With HSE06, we obtain for gamma-P3N5 (-1% [100] uniaxial strain) a calculated bandgap energy of 4.17 eV. Experimentally, P3N5 (amorphous) has an optical gap of 5.1 eV (film, approximate value).
With HISS, we obtain for Cd3Zn2STe4 (Cm) (-3.6% biaxial strain in the (010) plane) a calculated bandgap energy of 2.08 eV.
With DD-PBE0, we obtain for Al2AsSb (P-4m2, #115) (-1% [110] uniaxial strain) a calculated bandgap energy of 1.11 eV.
With PBEsol, we obtain for CuP (Cmcm, #63) a calculated bandgap energy of 0.00 eV.